First-principles data

crystal	symmetry	system	method	median optical excitation energy [eV]	E_strained − E_unstrained [meV/atom]	average in-plane stress (tensile positive) [GPa]
HfTiGe2O8	I-4	+1.6% biaxial strain in the (001) plane, other dimensions held	r2SCAN	7.551	9.117	9.543